1. single Pd adatom at a close-packed step of fcc Co(100): r2SCAN+rVV10 (remark: this method missed its lab check on metal adatoms) adsorption energy of the adatom attached to the step from the lower terrace, free-atom reference (negative = bound) -4.670 eV